Calculated properties

With PBEsol+SOC, we obtain for a Hf dopant on a Pu site (HfPu) in PuRu2Si2 [I4/mmm] (on 1 of 5 sublattice sites) a D(E) averaged from about 0.4 eV below to about 0.4 eV above E_F of 1.229 states/eV per atom, a total spin magnetic moment of the cell of 17.48 Bohr magnetons, a highest spin moment of any atom of 4.389 Bohr magnetons and a maximum absolute local orbital moment of 2.623 Bohr magnetons. With GW (G0W0@r²SCAN), we obtain for Rb2PdO2 [Immm] a calculated band gap E_g of 3.21 eV. With MACE-MPA-0 (machine-learned potential), we obtain for the neutral Hf vacancy (VHf) (3-fold site) in Hf4C3Ge [P63/mmc] (48-atom host supercell, chemical potentials taken from the elemental phases) a formation energy of 4.86 eV. Calculations on an In dopant on a Hg site (InHg) (site 5 of 5) in Hg5Zn2Se2Te5 [Cm] (on 1 of 15 sublattice sites) with HSE06 (remark: doubtful: it includes the strain energy of another functional's geometry) yield a substitutional energy of 0.02 eV.